Q: What does r2SCAN+rVV10 give for RbCuMnF6 (rubidium copper manganese fluoride) (C2/c, No. 15)?
A: The net magnetic moment μ is 0.00 μB per atom.

Task: estimate the r2SCAN result for FeGa2 intermetallic (I-42d, No. 122).
Answer: net magnetic moment μ 0.00 μB per atom

Task: estimate the r2SCAN+U result for FeNbO3 (iron niobium oxide) (Pnma, No. 62).
Answer: net magnetic moment μ 0.60 μB per atom

Task: estimate the r2SCAN result for V5Al2C3 (R-3m).
Answer: net magnetic moment μ 0.00 μB per atom

Q: What does r2SCAN+U give for Cs2NiCoO4 (cesium nickel cobalt oxide) (C2, No. 5)?
A: The net magnetic moment μ is 0.38 μB per atom.

Q: What does PBE give for Cs4AuI3 (cesium gold iodide) (Pm-3m, No. 221)?
A: The net magnetic moment μ is 0.00 μB per atom.

Q: What does r2SCAN+U give for Ba4CoO5 (P4/nmm)?
A: The net magnetic moment μ is 0.30 μB per atom.

Task: estimate the r2SCAN result for Na2OsTaO6 (P21/m).
Answer: net magnetic moment μ 0.00 μB per atom

Task: estimate the PBE result for AgTa2F12 (silver tantalum fluoride) (P-1, No. 2).
Answer: net magnetic moment μ 0.07 μB per atom

Q: What does rev-vdW-DF2 give for Tl2Cu3O4 (thallium copper oxide) (I4/mmm, No. 139)?
A: The net magnetic moment μ is 0.00 μB per atom.

Task: estimate the PBE result for lutetium orthoborate (Pnma, No. 62).
Answer: net magnetic moment μ 0.00 μB per atom

Q: What does optB86b-vdW give for NdTe2Se (Cmcm) (remark: 4f moments left out)?
A: The net magnetic moment μ is 0.00 μB per atom.